Calculated properties

Rb2MgMnF6 in Fm-3m, #225, spins ferromagnetic / TPSSh / maximum spin magnetic moment on a single atom 4.637 μ_B
Ba6Ni5O15 in R32, #155, +2% biaxial strain in the (10-10) plane / AK13 / maximum spin magnetic moment on a single atom 1.607 μ_B
AmO2 in P4_2/mnm, #136 / HSE / maximum spin magnetic moment on a single atom 5.136 μ_B
VS3 in P-1, #2, +3% shear strain between [100] and [010] / HSE06+D3(BJ) / maximum spin magnetic moment on a single atom 1.184 μ_B / energy relative to the unstrained structure 1.779 meV per atom / τ_shear 1.130 GPa
V2SSe3 in Pmm2 / HSE / maximum spin magnetic moment on a single atom 1.319 μ_B
NiSbO2 in C222_1, #20, spins alternating (001) planes / HSE / maximum spin magnetic moment on a single atom 1.010 μ_B
MgCrF5 in C2/c, #15, spins up-up-down-down / WC / maximum spin magnetic moment on a single atom 2.316 μ_B / total energy with respect to the solution started from parallel spins 1.864 meV per Cr atom
UO2Br in Cmcm, #63, +0.8% uniaxial strain along [100] / B3PW91 / maximum spin magnetic moment on a single atom 1.072 μ_B